With PET-OMat-S (machine-learned potential), we obtain for a neutral vacancy on the Al sublattice (3-fold site) in Al<sub>3</sub>Co (P-3m1) (Al-rich environment, 36 atoms per supercell) a defect formation enthalpy ΔH<sub>f</sub> of 1.5 eV.